{"formula": "reduced-density amorphous InGaZnO4 (ρ = 5.53 g cm⁻³)", "case": "O atom (bonded to 1 In and 2 Ga; to 1 In, 2 Ga and 1 Zn without the defect; 2.85 Å from the defect) at interstitial H (charge -1; as a hydroxyl; nearest metals Ga at 2.4 Å, Zn at 2.5 Å, Ga at 2.7 Å, In at 2.9 Å and Zn at 3.0 Å)", "xc": "HSE06 on r2SCAN geometries", "remark": "such values missed their lab check; a learned potential made the glass; metals trap two of the electrons, and in HSE06 such forms are almost never as stable as charge +1; includes a lasting rearrangement of the glass; the sign means little, as η is near 1", "oxygen-17 quadrupolar coupling C_Q [MHz]": 4.60}